{"formula": "the first transition state in the aqueous cleavage of the Y-O bond of Y(OH)2(H2O)-OSi(OH)3 (a cluster model of a silicate of Y) by H2O2 (keeping its O-O bond)", "case": "3 further explicit waters, etchant at 1 mol/L, a path on which the metal first binds the new group; at this point: Y-O forms and H transfer", "xc": "ωB97M-V/SMD//B3LYP-D4", "WBI of the Y–O bond to the leaving group": 0.48, "intrinsic atomic orbital (IAO) charge on the Y center [e]": 1.38, "IAO charge on the leaving O [e]": -1.01, "Y-O WBO (bond being formed)": 0.22}